At the HSE06@PBE level, an ordered Ba0.5Sr0.5F2(11-20) slab (#166) (film thickness 6.4 Å) shows an ionization energy of 8.0 eV.